Relaxed structures from a DFT study of these cases:
- interstitial N in Cu2Al3 (P-3m1)
- interstitial N next to a vacancy of Al in Cu2Al3 (P-3m1)
- off-center N on Cu's site in Cu2Al3 (P-3m1)
- N at a vacancy of Cu near Cu on Al's site in Cu2Al3 (P-3m1)

They can include metastable forms and reference structures, such as a clean host or a free molecule. Learned potentials proposed many of the starting structures, and made any amorphous part.

A periodic cell (Al108Cu72N), relaxed in r2SCAN:
181
Lattice="0 0 14.9769 0 14.2101 4.9923 -12.3063 7.105 -4.9923" pbc="T T T"
Al -8.192 4.732 -1.752
Al -10.345 8.228 -1.799
Cu -4.087 2.361 -0.79
Cu -6.153 5.92 -0.793
Cu -8.263 9.449 -0.812
Cu -10.236 13.082 -0.783
Al -2.033 3.543 0.017
Al -6.142 3.552 0.007
Al -8.202 7.104 0.003
Al -4.099 7.1 0.003
Al -6.175 10.639 -0.008
Al -10.201 10.718 0.055
Cu -4.085 4.73 0.804
Cu -10.235 8.306 0.79
Cu -6.141 8.278 0.802
Cu -8.177 11.866 0.819
Cu -10.245 15.395 0.801
Al -4.055 2.355 1.749
Al 0 2.355 1.672
Al -10.249 5.935 1.743
Al -6.145 5.911 1.748
Al -8.185 9.475 1.75
Al -4.107 9.473 1.747
Al -10.244 20.107 1.727
Al -2.059 5.941 1.763
Al -10.244 13.037 1.765
Al -6.147 13.035 1.75
Al -8.196 16.577 1.751
N 0 1.204 3.163
Al -10.228 8.283 3.239
Al -6.153 8.278 3.244
Al -2.061 8.32 3.245
Al -4.111 11.841 3.231
Al -6.149 15.399 3.246
Al -4.088 4.729 3.252
Al 0 4.826 3.267
Al -8.2 11.84 3.257
Al -10.246 15.395 3.25
Cu -4.043 2.344 4.18
Cu -6.149 5.902 4.194
Cu -2.07 5.977 4.209
Cu -8.195 9.47 4.206
Cu -4.118 9.489 4.198
Cu 0 9.493 4.192
Cu -10.246 13.029 4.213
Cu -6.158 13.029 4.196
Cu -2.06 13.016 4.165
Cu -8.196 16.582 4.197
Cu -10.25 20.111 4.213
Cu 0 2.678 4.479
Al 0 0.11 4.806
Al -2.106 3.613 5.047
Al -8.198 7.095 4.983
Al -4.118 7.121 4.995
Al 0 7.124 4.99
Al -10.249 10.661 4.996
Al -6.162 10.665 5.002
Al -2.06 10.657 4.989
Al -8.199 14.217 5.001
Al -4.118 14.192 4.968
Al -10.259 17.752 4.997
Cu -2.085 15.37 5.702
Cu -2.072 1.201 5.782
Cu -4.129 4.761 5.811
Cu 0 4.777 5.832
Cu -10.25 8.285 5.764
Cu -6.164 8.297 5.789
Cu -2.061 8.29 5.793
Cu -4.114 11.834 5.786
Cu 0 11.822 5.775
Cu -8.208 11.853 5.803
Cu -10.256 15.389 5.796
Cu -6.143 15.4 5.792
Cu -8.206 18.944 5.776
Al -6.159 5.93 6.742
Al -8.207 9.479 6.744
Al -4.11 9.472 6.743
Al 0 9.453 6.738
Al -6.155 13.031 6.746
Al -2.063 13.002 6.719
Al -8.194 16.573 6.741
Al 0 2.32 6.817
Al -2.062 5.932 6.758
Al -10.26 13.023 6.757
Al -8.195 4.736 8.224
Al -4.107 4.735 8.25
Al -10.251 8.277 8.195
Al -6.157 8.294 8.238
Al -2.06 8.29 8.243
Al -8.206 11.843 8.246
Al -4.114 11.837 8.233
Al 0 11.801 8.216
Al -1.962 15.333 8.186
Al -10.251 15.393 8.239
Al -6.116 15.393 8.239
Al -8.206 18.941 8.223
Al 0 4.74 8.259
Cu 0 2.363 9.215
Cu -6.148 5.924 9.188
Cu -2.061 5.924 9.205
Cu -8.219 9.466 9.194
Cu -4.11 9.477 9.19
Cu 0 9.458 9.187
Cu -10.26 13.02 9.204
Cu -6.154 13.025 9.191
Cu -2.056 13.006 9.205
Cu -8.189 16.574 9.186
Cu -10.25 20.123 9.179
Al -6.145 3.56 9.994
Al -2.057 3.556 9.989
Al -8.188 7.087 9.961
Al -4.107 7.112 9.993
Al 0 7.097 9.994
Al -10.273 10.648 10.001
Al -2.047 10.647 9.989
Al -6.164 10.657 9.992
Al -8.207 14.205 9.987
Al -4.104 14.209 9.988
Al -6.131 17.744 9.977
Al -10.248 17.759 9.973
Cu -10.221 8.265 10.694
Cu 0 11.895 10.731
Cu -8.192 4.729 10.779
Cu -4.098 4.748 10.795
Cu 0 4.731 10.798
Cu -6.163 8.295 10.785
Cu -2.05 8.284 10.788
Cu -8.221 11.835 10.789
Cu -4.1 11.839 10.768
Cu -10.255 15.398 10.784
Cu -6.165 15.383 10.787
Cu -8.191 18.935 10.764
Al -4.1 2.374 11.736
Al 0 2.359 11.725
Al -6.151 5.926 11.738
Al -2.046 5.918 11.75
Al -8.251 9.46 11.734
Al -4.113 9.468 11.733
Al 0 9.486 11.726
Al -10.247 13.047 11.748
Al -6.161 13.016 11.733
Al -2.057 13.04 11.728
Al -8.199 16.578 11.732
Al -4.122 16.581 11.734
Al -10.249 20.117 11.712
Al -4.1 4.738 13.239
Al -6.19 8.288 13.231
Al -2.055 8.288 13.232
Al -8.219 11.834 13.237
Al -4.1 11.836 13.216
Al 0 11.862 13.193
Al -10.245 15.426 13.23
Al -6.153 15.383 13.229
Al -2.078 15.388 13.224
Al 0 4.72 13.252
Cu 0 2.329 14.149
Cu -10.246 20.121 14.15
Cu -2.046 5.915 14.196
Cu -4.117 9.469 14.178
Cu 0 9.487 14.169
Cu -6.157 13.007 14.178
Cu -2.057 13.018 14.172
Cu -8.188 16.594 14.182
Cu -4.112 16.575 14.19
Al 0 7.108 14.989
Al -2.058 10.654 14.965
Al -8.188 14.226 14.98
Al -4.108 14.201 14.968
Al 0 14.201 14.965
Al -10.247 17.762 14.974
Cu 0 11.836 15.748
Cu -2.057 15.39 15.748
Cu 0 4.743 15.816
Cu -2.051 8.293 15.776
Cu -4.116 11.83 15.756
Cu -6.142 15.402 15.773
Al 0 9.476 16.719
Al -2.057 13.012 16.704
Al 0 11.848 18.202
Al -2.055 15.382 18.18
Al 0 14.182 19.927

A periodic cell (Al108Cu72N), relaxed in r2SCAN:
181
Lattice="0 0 14.9769 0 14.2101 4.9923 -12.3063 7.105 -4.9923" pbc="T T T"
Al -10.189 5.892 -3.272
Al -12.304 9.502 -3.295
Cu -12.233 7.108 -2.443
Al -12.288 11.825 -1.759
Al -8.222 4.748 -1.742
Al -10.161 8.351 -1.732
Cu -4.148 2.423 -0.82
Cu -6.181 5.941 -0.807
Cu -10.287 5.95 -0.825
Cu -12.3 9.458 -0.844
Cu -8.172 9.497 -0.787
Cu -10.25 13.014 -0.803
Cu -12.304 16.534 -0.816
Al -0.093 0.081 -0.009
Al -2.038 3.451 -0.005
Al -6.166 3.566 -0.002
Al -8.222 7.105 0.003
Al -4.098 7.059 0.001
Al -10.262 10.653 -0.002
Al -6.139 10.655 0.018
Al -8.214 14.217 0.005
Al -10.297 17.789 -0.007
Cu -4.054 4.646 0.801
Cu -8.197 4.736 0.814
Cu -10.243 8.302 0.825
Cu -6.14 8.265 0.788
Cu -8.19 11.849 0.804
Cu -10.27 15.42 0.789
Al -10.248 5.922 1.743
Al -6.118 5.875 1.744
Al -2.045 5.889 1.743
Al -10.255 13.036 1.745
Al -8.191 9.47 1.758
Al -4.096 9.466 1.757
Al -6.13 13.042 1.785
Al -8.209 16.578 1.755
Al -4.089 4.685 3.244
Al -6.145 8.272 3.237
Al -2.05 8.261 3.24
Al -4.088 11.827 3.241
Al -8.182 11.855 3.249
Al -10.266 15.395 3.237
Al -6.16 15.421 3.237
Al -8.197 4.742 3.25
Al -10.247 8.3 3.252
Cu -10.255 5.933 4.203
Cu -6.14 5.916 4.192
Cu -2.044 5.887 4.188
Cu -12.303 9.476 4.191
Cu -8.181 9.484 4.199
Cu -4.095 9.461 4.203
Cu -10.251 13.025 4.189
Cu -2.055 12.982 4.2
Cu -6.086 13.075 4.249
Cu -8.222 16.585 4.206
Al -2.043 3.523 4.976
Al -8.196 7.111 4.99
Al -4.09 7.093 4.986
Al -0.001 7.091 4.985
Al -10.25 10.654 4.99
Al -6.137 10.674 4.986
Al -2.031 10.654 5
Al -8.208 14.209 4.983
Al -10.267 17.79 4.987
Al -0.006 0.01 5.115
Al -3.919 14.362 5.144
Cu -8.221 4.746 5.795
Cu -4.102 4.722 5.782
Cu -0.004 4.742 5.789
Cu -10.252 8.287 5.787
Cu -6.139 8.296 5.776
Cu -2.047 8.296 5.787
Cu -12.304 11.843 5.776
Cu -8.197 11.844 5.781
Cu -4.088 11.876 5.752
Cu -0.039 11.928 5.813
Cu -10.266 15.406 5.777
Cu -6.18 15.401 5.753
Al -0.01 2.377 6.725
Al -6.158 5.926 6.738
Al -2.05 5.924 6.737
Al -8.194 9.474 6.732
Al -4.094 9.489 6.736
Al -0.018 9.52 6.729
Al -10.251 13.03 6.732
N -3.031 14.933 6.728
Al -8.221 16.586 6.743
Al -6.152 13.028 6.751
Al -2.151 13.225 6.751
Al -4.107 16.488 6.773
Al -4.105 4.742 8.231
Al 0.001 4.74 8.231
Al -8.225 4.751 8.237
Al -10.239 8.304 8.235
Al -6.136 8.294 8.222
Al -2.046 8.285 8.231
Al -12.295 11.849 8.221
Al -8.194 11.847 8.228
Al -4.061 11.85 8.24
Al -10.26 15.399 8.226
Al -6.176 15.408 8.245
Al -0.037 11.784 8.269
Al -2.097 15.41 8.267
Cu -4.113 2.375 9.213
Cu -10.292 5.946 9.189
Cu -6.158 5.927 9.186
Cu -2.049 5.916 9.189
Cu 0.001 9.45 9.197
Cu -12.28 9.503 9.17
Cu -8.177 9.481 9.169
Cu -4.091 9.475 9.183
Cu -10.243 13.035 9.178
Cu -6.145 13.029 9.191
Cu -8.219 16.585 9.189
Cu -2.033 13.003 9.257
Cu -4.153 16.602 9.285
Al -0.008 0.006 10.002
Al -2.049 3.544 9.998
Al -8.212 7.11 9.968
Al -4.101 7.109 9.972
Al 0 7.097 9.986
Al -2.054 10.648 10.011
Al -10.231 10.659 9.981
Al -6.14 10.661 9.973
Al -8.198 14.217 9.981
Al -4.106 14.198 10.018
Al -10.263 17.767 9.981
Al -6.186 17.774 10.018
Cu -4.108 4.746 10.761
Cu -10.243 8.289 10.775
Cu -6.152 8.285 10.769
Cu -2.052 8.28 10.781
Cu -8.189 11.85 10.779
Cu -4.112 11.828 10.812
Cu -0.016 11.838 10.812
Cu -10.259 15.392 10.768
Cu -6.158 15.4 10.802
Cu -2.082 15.383 10.815
Al -4.11 2.383 11.737
Al -0.004 2.369 11.732
Al -6.16 5.919 11.729
Al -2.053 5.909 11.733
Al -8.185 9.481 11.72
Al -4.102 9.462 11.742
Al -0.007 9.472 11.742
Al -10.251 13.021 11.723
Al -6.147 13.031 11.748
Al -8.217 16.583 11.742
Al -10.273 20.134 11.74
Al -2.073 13.015 11.773
Al -4.105 16.575 11.778
Al -4.123 4.758 13.217
Al -6.15 8.293 13.221
Al -2.051 8.268 13.231
Al -4.113 11.824 13.25
Al 0 11.837 13.244
Al -8.192 11.851 13.231
Al -10.256 15.377 13.218
Al -6.169 15.399 13.241
Al -2.055 15.39 13.264
Cu -2.047 5.884 14.185
Cu -4.102 9.445 14.196
Cu -0.003 9.463 14.187
Cu -6.152 13.032 14.209
Cu -2.054 13.013 14.211
Cu -8.231 16.591 14.193
Al -0.001 7.096 14.962
Al -2.053 10.643 14.992
Al -4.095 14.215 15.003
Al -6.16 17.764 14.975
Cu 0.001 4.735 15.747
Cu -2.058 8.265 15.77
Cu -4.101 11.835 15.777
Cu -0.005 11.835 15.775
Cu -6.163 15.397 15.769
Cu -2.055 15.394 15.834
Cu -8.198 18.934 15.762
Al -0.008 9.459 16.722
Al -2.051 13.022 16.744
Al -0.01 11.812 18.234
Al -2.07 15.398 18.334

A periodic cell (Al108Cu72N), relaxed in r2SCAN:
181
Lattice="0 0 14.9769 0 14.2101 4.9923 -12.3063 7.105 -4.9923" pbc="T T T"
Al -10.19 5.883 -3.266
Al -12.091 9.48 -3.236
Cu -12.279 7.089 -2.395
Al -8.224 4.748 -1.741
Al -10.135 8.304 -1.71
Cu -4.208 2.429 -0.914
Cu -10.277 5.933 -0.808
Cu -6.173 5.945 -0.8
Cu -8.165 9.496 -0.781
Cu -10.274 13.002 -0.814
Cu -12.303 16.555 -0.806
Al -6.181 3.569 -0.058
Al -8.218 7.107 0.023
Al -10.265 10.645 -0.009
Al -8.221 14.197 -0.009
Al -0.125 0.072 0.062
Al -12.304 7.104 0.161
Al -2.162 3.002 0.395
Cu -4.076 4.713 0.745
Cu -8.206 4.738 0.814
Cu -10.245 8.303 0.843
Cu -6.152 8.291 0.785
Cu -8.194 11.836 0.797
Cu -10.254 15.386 0.787
Cu -12.252 18.903 0.783
N -2.833 1.636 1.586
Al -6.153 5.913 1.741
Al -2.071 5.895 1.743
Al -4.094 9.471 1.745
Al -10.252 13.014 1.743
Al -12.303 16.553 1.741
Al -8.21 16.574 1.747
Al -10.253 5.92 1.76
Al -8.199 9.479 1.766
Al -6.13 13.037 1.767
Al -4.428 2.557 1.9
Al -2.102 1.213 3.228
Al -0.033 4.7 3.237
Al -6.153 8.288 3.231
Al -2.048 8.263 3.23
Al -4.099 11.826 3.241
Al -8.177 11.856 3.247
Al -10.255 15.376 3.237
Al -6.176 15.406 3.213
Al -8.205 4.737 3.253
Al -4.107 4.794 3.273
Al -10.246 8.302 3.27
Al -12.259 18.835 3.282
Cu -0.006 2.331 4.183
Cu -10.261 5.924 4.218
Cu -6.165 5.936 4.193
Cu -2.049 5.914 4.202
Cu -4.099 9.436 4.179
Cu -12.305 9.481 4.209
Cu -8.171 9.497 4.213
Cu -10.245 13.021 4.195
Cu -2.093 13.034 4.222
Cu -6.093 13.073 4.222
Cu -8.235 16.584 4.192
Cu -4.204 2.427 4.345
Al -2.064 3.537 4.98
Al -6.214 3.587 5.044
Al -8.208 7.127 4.996
Al -4.106 7.104 5.006
Al -0.002 7.097 4.989
Al -10.247 10.655 4.997
Al -6.103 10.708 4.985
Al -2.051 10.656 4.96
Al -12.303 14.192 5.001
Al -8.185 14.213 4.982
Al -10.263 17.773 5.016
Al -3.681 14.581 5.388
Cu -6.12 15.383 5.737
Cu -2.071 1.196 5.811
Cu -4.121 4.74 5.806
Cu -0.01 4.741 5.788
Cu -8.242 4.759 5.803
Cu -10.268 8.295 5.807
Cu -6.141 8.333 5.772
Cu -2.057 8.297 5.78
Cu -12.3 11.836 5.78
Cu -8.192 11.843 5.778
Cu -4.069 12.027 5.757
Cu -10.256 15.392 5.777
Al -0.008 2.385 6.744
Al -2.059 5.925 6.745
Al -6.17 5.952 6.744
Al -8.203 9.482 6.742
Al -4.083 9.552 6.719
Al -1.949 12.836 6.749
Al -10.25 13.02 6.737
Al -6.141 13.056 6.735
Al -8.197 16.582 6.733
Al -4.103 2.369 6.791
Al -10.278 5.934 6.764
Al -8.224 4.748 8.242
Al -0.003 4.745 8.237
Al -4.115 4.752 8.233
Al -6.13 8.315 8.221
Al -2.061 8.288 8.23
Al -12.291 11.847 8.233
Al -8.18 11.852 8.223
Al -4.086 11.889 8.229
Al -10.254 15.394 8.223
Al -2.049 1.183 8.259
Al -10.26 8.308 8.251
Al -6.205 15.37 8.265
Cu -4.113 2.375 9.195
Cu -10.297 5.945 9.206
Cu -6.156 5.937 9.188
Cu -2.056 5.921 9.199
Cu 0 9.428 9.204
Cu -8.183 9.483 9.178
Cu -4.091 9.502 9.171
Cu -10.221 13.041 9.171
Cu -6.147 13.027 9.195
Cu -2.022 13.05 9.176
Cu -8.223 16.581 9.185
Al -0.012 0.007 10.002
Al -2.056 3.548 9.988
Al -6.159 3.556 9.969
Al -8.198 7.103 9.96
Al -4.099 7.126 9.975
Al -10.253 10.658 9.952
Al -6.147 10.663 9.981
Al -2.045 10.672 9.975
Al -8.205 14.214 9.999
Al -4.095 14.229 9.972
Al -10.276 17.755 9.988
Cu -4.111 4.763 10.746
Cu -2.059 1.189 10.813
Cu -8.184 4.725 10.777
Cu -10.19 8.264 10.767
Cu -6.145 8.292 10.771
Cu -2.042 8.283 10.782
Cu -8.214 11.843 10.772
Cu -4.111 11.849 10.781
Cu -0.007 11.826 10.828
Cu -10.287 15.362 10.764
Cu -6.165 15.409 10.798
Al -4.132 2.386 11.69
Al -6.153 5.928 11.731
Al -8.18 9.483 11.726
Al -4.09 9.476 11.728
Al -10.314 12.97 11.711
Al -6.161 13.031 11.738
Al -2.069 13.025 11.736
Al -8.239 16.578 11.736
Al -0.018 2.377 11.754
Al -2.049 5.895 11.752
Al -0.002 9.466 11.751
Al -4.124 4.751 13.198
Al -6.138 8.298 13.222
Al -2.05 8.258 13.231
Al -4.111 11.84 13.229
Al -8.208 11.851 13.222
Al -10.266 15.361 13.213
Al -6.173 15.397 13.225
Al -2.091 1.207 13.286
Al -0.006 11.828 13.255
Cu -0.028 2.4 14.207
Cu -2.062 5.845 14.207
Cu -0.004 9.433 14.197
Cu -4.093 9.467 14.18
Cu -6.156 13.03 14.192
Cu -2.057 13.021 14.194
Cu -8.22 16.572 14.18
Al -0.019 7.036 14.97
Al -4.095 7.087 14.966
Al -6.136 10.663 14.986
Al -2.045 10.652 14.982
Al -4.101 14.216 14.98
Al -10.25 17.758 14.953
Cu -0.144 4.615 15.742
Cu -6.18 15.389 15.738
Cu -2.046 8.278 15.763
Cu -4.094 11.839 15.764
Cu -0.011 11.85 15.791
Al -0.007 9.468 16.727
Al -2.067 13.037 16.747
Al -0.019 11.836 18.236

A periodic cell (Al107Cu72N), relaxed in r2SCAN:
180
Lattice="0 0 14.9769 0 14.2101 4.9923 -12.3063 7.105 -4.9923" pbc="T T T"
Al -10.283 5.958 -3.281
Al -10.223 8.281 -1.774
Cu -4.022 2.346 -0.803
Cu -10.248 5.916 -0.818
Cu -6.147 5.898 -0.803
Cu -8.191 9.467 -0.79
Cu -10.244 13.027 -0.778
Al -8.192 7.092 -0.016
Al -4.116 7.12 0.001
Al -10.245 10.659 -0.001
Al -6.16 10.665 0.007
Al -8.193 14.218 0.008
Al -10.267 17.761 0.005
Al -2.084 3.601 0.072
Cu -2.079 1.212 0.772
Cu -4.123 4.762 0.81
Cu -10.241 8.279 0.752
Cu -6.159 8.3 0.793
Cu -8.205 11.854 0.807
Cu -10.249 15.386 0.801
Al -6.156 5.931 1.746
Al -8.201 9.48 1.747
Al -8.183 16.571 1.748
Al 0 2.28 1.835
Al -2.061 5.935 1.766
Al -4.107 9.476 1.753
Al -10.26 13.022 1.763
Al -6.15 13.032 1.756
Al -8.195 4.732 3.227
Al -10.241 8.268 3.183
Al -6.153 8.294 3.245
Al -4.105 11.84 3.246
Al -10.249 15.394 3.244
Al -6.092 15.4 3.243
Al -8.221 18.949 3.217
Al -4.106 4.731 3.251
Al 0 4.726 3.257
Al -2.056 8.293 3.251
Al -8.202 11.846 3.252
Cu 0 2.367 4.226
Cu -6.148 5.92 4.194
Cu -2.062 5.922 4.214
Cu -8.211 9.466 4.201
Cu -4.107 9.476 4.201
Cu 0 9.453 4.198
Cu -10.266 13.02 4.214
Cu -6.151 13.031 4.204
Cu -2.046 12.99 4.233
Cu -8.184 16.575 4.193
Al -6.146 3.56 5
Al -2.061 3.554 4.991
Al -8.189 7.085 4.963
Al -4.113 7.113 5.001
Al 0 7.098 4.995
Al -10.278 10.644 4.975
Al -6.169 10.655 5.006
Al -2.039 10.656 4.998
Al -8.209 14.203 4.993
Al -4.072 14.204 4.99
Al -6.125 17.74 4.979
Al -10.246 17.765 4.971
Cu -10.222 8.249 5.678
Cu 0 11.882 5.726
Cu -8.195 4.731 5.786
Cu -4.101 4.749 5.799
Cu 0 4.732 5.793
Cu -6.18 8.293 5.793
Cu -2.057 8.281 5.793
Cu -8.23 11.828 5.792
Cu -4.111 11.83 5.77
Cu -10.251 15.407 5.79
Cu -6.166 15.372 5.784
Cu -8.183 18.932 5.763
Al 0 2.347 6.705
Al -4.106 2.375 6.739
Al -6.157 5.927 6.748
Al -4.124 9.466 6.74
Al 0 9.487 6.727
Al -6.166 13.008 6.737
Al -2.023 13.063 6.703
Al -8.198 16.575 6.737
Al -4.127 16.575 6.736
Al -10.246 20.113 6.71
Al -2.046 5.917 6.755
Al -8.321 9.435 6.756
Al -10.244 13.053 6.759
Al -8.201 4.735 8.238
Al -4.104 4.741 8.245
Al 0 4.713 8.246
Al -10.51 8.146 8.247
Al -6.215 8.295 8.236
Al -2.057 8.289 8.237
Al -8.226 11.819 8.241
Al -4.086 11.844 8.209
Al 0 11.863 8.186
Al -10.249 15.424 8.24
Al -6.154 15.377 8.23
Al -2.083 15.386 8.211
Cu 0 2.303 9.089
Cu -6.156 5.926 9.196
Cu -2.04 5.915 9.206
Cu -8.284 9.451 9.181
Cu -4.123 9.47 9.186
Cu 0 9.491 9.177
Cu -6.16 13.003 9.182
Cu -2.058 13.021 9.167
Cu -10.237 13.077 9.206
Cu -8.187 16.591 9.189
Cu -4.115 16.572 9.194
Cu -10.243 20.119 9.156
Al -6.137 3.55 9.998
Al -2.029 3.539 9.968
Al -8.234 7.099 9.982
Al -4.098 7.098 9.985
Al 0 7.124 9.998
Al -6.182 10.635 9.971
Al -2.06 10.66 9.964
Al -8.191 14.225 9.986
Al -4.114 14.198 9.968
Al 0 14.2 9.951
Al -10.246 17.764 9.983
Al -10.222 10.706 10.057
Cu 0 11.835 10.746
Cu -2.065 15.384 10.736
Cu -4.076 4.723 10.784
Cu 0 4.795 10.826
Cu -10.227 8.317 10.757
Cu -6.14 8.267 10.776
Cu -2.055 8.302 10.782
Cu -4.123 11.827 10.755
Cu -8.184 11.867 10.794
Cu -10.246 15.401 10.788
Cu -6.148 15.405 10.777
Al 0 2.461 11.517
Al -3.986 2.33 11.748
Al -6.14 5.903 11.73
Al -8.18 9.47 11.728
Al -4.109 9.47 11.729
Al 0 9.483 11.729
Al -6.15 13.036 11.731
Al -2.06 13.008 11.702
Al -8.199 16.581 11.738
Al -10.249 20.111 11.724
Al -2.062 5.948 11.752
Al -10.245 13.04 11.751
N 0 1.42 12.995
Al -1.796 1.041 13.239
Al -4.08 4.714 13.233
Al -6.152 8.272 13.222
Al -2.058 8.319 13.232
Al -8.201 11.836 13.236
Al -4.112 11.837 13.212
Al 0 11.851 13.205
Al -10.25 15.398 13.236
Al -6.153 15.399 13.23
Al -2.066 15.373 13.168
Al 0 4.822 13.279
Cu -2.063 13.014 14.148
Cu -2.07 5.972 14.198
Cu -4.12 9.486 14.181
Cu 0 9.497 14.182
Cu -6.158 13.025 14.179
Cu -8.199 16.581 14.186
Cu -4.095 16.571 14.185
Cu -10.26 20.095 14.218
Cu 0 2.584 14.523
Al -4.117 14.19 14.948
Al 0 14.177 14.924
Al 0 7.129 14.982
Al -2.06 10.659 14.976
Cu -2.084 15.354 15.663
Cu 0 4.777 15.81
Cu -2.06 8.296 15.78
Cu -4.111 11.836 15.77
Cu 0 11.821 15.759
Cu -6.126 15.398 15.778
Cu -8.195 18.935 15.755
Al 0 9.482 16.736
Al -2.057 13.006 16.716
Al 0 11.863 18.227

A periodic cell (Al107Cu72N), relaxed in r2SCAN:
180
Lattice="0 0 14.9769 0 14.2101 4.9923 -12.3063 7.105 -4.9923" pbc="T T T"
Al -10.226 5.913 -3.253
Al -10.481 8.322 -1.905
Al -8.185 4.73 -1.751
Cu -4.095 2.366 -0.791
Cu -6.145 5.92 -0.792
Cu -8.272 9.456 -0.814
Cu -10.238 13.079 -0.787
Al -6.144 3.55 0.007
Al -8.205 7.11 -0.02
Al -4.095 7.101 0.004
Al -6.177 10.643 -0.009
Al -10.216 10.71 0.024
Al 0 0.03 0.114
Al -2.011 3.524 0.113
Cu -8.208 4.739 0.783
Cu -4.09 4.729 0.797
Cu -10.213 8.31 0.786
Cu -6.137 8.279 0.798
Cu -8.186 11.86 0.808
Cu -10.251 15.395 0.794
Al -4.039 2.344 1.746
Al -10.245 5.948 1.737
Al -6.145 5.913 1.747
Al -8.184 9.471 1.748
Al -4.103 9.472 1.748
Al -6.15 13.032 1.75
Al -8.2 16.573 1.75
Al -2.043 5.921 1.757
Al -10.25 13.034 1.757
Al -1.826 1.216 3.087
Al -8.204 4.736 3.234
Al -4.089 4.729 3.244
Al 0 4.77 3.223
Al -10.227 8.291 3.242
Al -6.152 8.279 3.243
Al -2.057 8.314 3.241
Al -4.105 11.836 3.236
Al -10.253 15.395 3.246
Al -6.156 15.4 3.246
N 0 1.067 3.277
Al -8.206 11.837 3.251
Cu -4.034 2.351 4.178
Cu -10.252 5.92 4.188
Cu -6.149 5.907 4.196
Cu -2.068 5.974 4.206
Cu -8.193 9.472 4.21
Cu -4.115 9.485 4.199
Cu 0 9.495 4.191
Cu -10.25 13.027 4.21
Cu -6.168 13.02 4.193
Cu -2.048 13.027 4.183
Cu -8.203 16.579 4.197
Cu -10.229 20.112 4.218
Cu 0 2.645 4.432
Al 0 0.085 4.9
Al -4.138 14.183 4.944
Al -6.13 3.538 4.984
Al -2.091 3.605 5.016
Al -8.201 7.1 4.991
Al -4.114 7.118 4.994
Al 0 7.114 4.959
Al -10.251 10.661 5.002
Al -6.162 10.66 5.005
Al -2.057 10.664 4.993
Al -8.204 14.216 5
Al -10.259 17.754 4.992
Cu -2.135 15.34 5.653
Cu -8.19 4.728 5.776
Cu -4.121 4.755 5.8
Cu 0 4.764 5.809
Cu -10.253 8.289 5.777
Cu -6.16 8.292 5.788
Cu -2.055 8.29 5.787
Cu -4.119 11.828 5.787
Cu 0 11.84 5.775
Cu -8.209 11.851 5.799
Cu -10.256 15.393 5.793
Cu -6.148 15.397 5.793
Al -10.251 5.917 6.732
Al -6.156 5.927 6.742
Al -2.056 5.929 6.749
Al -8.207 9.475 6.75
Al -4.106 9.468 6.742
Al 0 9.467 6.735
Al -6.161 13.029 6.746
Al -2.08 13.018 6.732
Al -8.192 16.576 6.741
Al 0 2.326 6.803
Al -10.265 13.025 6.759
Al -4.1 4.732 8.243
Al -10.281 8.301 8.215
Al -6.15 8.295 8.238
Al -2.054 8.29 8.238
Al -4.121 11.835 8.233
Al 0 11.815 8.214
Al -10.246 15.397 8.239
Al -6.107 15.396 8.236
Al 0 4.735 8.25
Al -8.226 11.834 8.25
Cu 0 2.366 9.219
Cu -10.258 5.922 9.176
Cu -6.138 5.915 9.185
Cu -2.056 5.922 9.202
Cu -8.211 9.471 9.193
Cu -4.103 9.473 9.19
Cu 0 9.462 9.182
Cu -10.261 13.021 9.205
Cu -6.161 13.025 9.192
Cu -2.078 13.007 9.21
Cu -8.182 16.579 9.187
Al -8.168 7.078 9.937
Al -6.145 3.555 9.997
Al -2.055 3.556 9.995
Al -4.102 7.111 9.992
Al 0 7.102 9.989
Al -2.047 10.649 9.985
Al -6.162 10.655 9.992
Al -8.211 14.206 9.989
Al -4.101 14.215 9.964
Al -10.246 17.765 9.975
Al -10.295 10.63 10.098
Cu -10.171 8.235 10.645
Cu 0 11.891 10.728
Cu -4.097 4.746 10.792
Cu 0 4.733 10.797
Cu -6.158 8.292 10.785
Cu -2.051 8.288 10.785
Cu -8.217 11.834 10.782
Cu -4.098 11.844 10.768
Cu -10.255 15.4 10.784
Cu -6.17 15.384 10.783
Cu -2.094 15.415 10.771
Al -4.099 2.37 11.742
Al -6.145 5.924 11.739
Al -8.267 9.449 11.73
Al -4.115 9.471 11.733
Al 0 9.487 11.721
Al -10.263 13.026 11.742
Al -6.161 13.018 11.731
Al -2.061 13.053 11.722
Al -8.204 16.577 11.732
Al -4.123 16.576 11.733
Al 0 2.369 11.763
Al -2.041 5.92 11.751
Al -2.025 1.196 13.207
Al -4.081 4.729 13.242
Al -6.199 8.291 13.228
Al -2.06 8.292 13.231
Al -8.217 11.834 13.229
Al -4.102 11.841 13.218
Al 0 11.868 13.193
Al -10.249 15.419 13.226
Al -6.155 15.384 13.228
Al -2.08 15.396 13.227
Al -8.202 18.941 13.221
Al 0 4.699 13.258
Cu -2.046 5.916 14.197
Cu -4.124 9.474 14.18
Cu 0 9.498 14.164
Cu -6.157 13.012 14.181
Cu -2.055 13.025 14.172
Cu -8.191 16.59 14.183
Cu -4.113 16.577 14.195
Cu 0 2.352 14.276
Al 0 7.131 14.96
Al -2.06 10.66 14.968
Al -8.192 14.223 14.979
Al -4.105 14.205 14.975
Al 0 14.208 14.968
Al -10.249 17.769 14.977
Cu 0 4.79 15.746
Cu -2.051 8.295 15.776
Cu -4.116 11.833 15.761
Cu 0 11.841 15.75
Cu -6.146 15.397 15.772
Cu -2.053 15.394 15.761
Cu -8.187 18.934 15.772
Al 0 9.483 16.719
Al -2.056 13.022 16.717
Al 0 11.872 18.213
